Calculated properties

Formula & Case & Method & Remark & Activation barrier (from the adsorbed state) [eV] & Transition-state energy (relative to the separated reactants) [eV] & Reverse barrier (from the adsorbed products) [eV] & Overall barrier (largest rise from any state to a later one, desorption included) [eV] \\
\hline
α-cristobalite SiO₂(101) with an F coverage of 4.9 nm⁻² & ligand transfer F* + Al(C2H5)3 → C2H5* + AlF(C2H5)2, which hands C2H5 to a top Si atom (originally bonded to 3 O and 1 F), 1.63 nm² surface cell & ωB97M-V//r2SCAN+rVV10 & r2SCAN+rVV10 missed its lab check on barriers; a higher saddle may lie on the way & 0.77 & 0.07 & 1.53 & 0.77 \\